Computed values

compound	space group	theory	magnetic moment per atom [μB per atom]
triclinic CuAm$_2$(SO$_4$)$_2$(TeO$_3$)$_2$	P$\bar{1}$	r²SCAN+U	0.5
monoclinic La$_8$CoGa$_2$	C2/m	r2SCAN meta-GGA	0.1